First-principles data

We ran mBEEF on Bi₂CuY (space group P4/nmm, tetragonal) (remark: doubtful) and found that its density of states within about 0.2 eV of the Fermi energy is 0.326 states/eV per atom.

We ran vdW-DF-C09 on MgLa9Sn2 (space group P4/mmm) (remark: doubtful: the average over energy may be far from the value at the Fermi level itself, and can even change the other way) and found that its density of states within about 0.4 eV of the Fermi energy is 1.266 states/eV per atom.

We ran DFT-LDA on a neutral missing Y atom in Ga₂Cu₃Y (space group Cmmm, orthorhombic) (36-atom host supercell) and found that its density of states within about 0.4 eV of the Fermi energy is 0.393 states/eV per atom.

We ran SOGGA11 on a neutral missing Rb atom in rubidium carbodiimide (space group C2/m, monoclinic) (35 atoms per supercell, pure elements as reference) (remark: doubtful: it includes the strain energy of another functional's geometry) and found that its E_f is 0.71 eV.